formula & system & theory & remark & reaction energy (from the separated reactants to the adsorbed products) [eV] \\
\hline
bare Cu(111) & reaction Ta(NMe2)5 → C10H29N5Ta* + H* (by C-H scission; Ta(NMe2)5 = pentakis(dimethylamido)tantalum), 0.88 nm² cell & r2SCAN+rVV10 & not checked against measurements & -0.87 \\